First-principles data

| crystal | system | theory | remark | result |
|---|---|---|---|---|
| 1,2,4-triazole adsorbed on β-Si3N4(0001) with 6.0 NH2 and 6.0 NH per nm² | coverage 0.67 per nm², intact | rev-vdW-DF2//r2SCAN+rVV10 | not checked against measurements | adsorption energy, defined as E(adsorbate/surface) − E(surface) − E(free adsorbate) -0.63 eV |
| initially pristine α-quartz SiO₂(0001) siloxane surface in which 2.8 oxygen atoms per nm² have each been exchanged for 2 F | reaction O(surface) + F2(g) → 2 F(surface) + 1/2 O2(g), 1.44 nm² cell | rev-vdW-DF2//r2SCAN+rVV10 | not checked against measurements; a rebuilt layer, which a real surface needn't reach | cumulative average reaction energy up to this coverage, starting from zero -4.27 eV |
| the reaction CHNHC* → CHNC* + H* on Ru(10-11) | - | rev-vdW-DF2 | - | dTS(N-H), breaking bond 1.51 Å; magnitude of the TS imaginary frequency with the slab atoms held fixed 1161 cm-1; Q_ads^TS (Bader, net) -0.90 e; ΔE_ZPE‡ for the forward reaction -0.20 eV |
| reaction of Si(OH)₃-OH with HF in water that breaks the Si-O bond | no further explicit waters, etchant at 1 mol/L, associative path | ωB97M-V/SMD//B3LYP-D4 | this method missed its lab check | ΔGRC relative to isolated reactants (T = 25 °C) 7.0 kJ/mol; first transition-state free energy with respect to infinitely separated reactants (silicon–fluorine bond formation and hydrogen transfer, 25 °C) 94.2 kJ/mol; ΔG(INT) vs. separated reactants (adduct, 25 °C) 3.1 kJ/mol; ΔGPC relative to isolated reactants (T = 25 °C) -30.9 kJ/mol |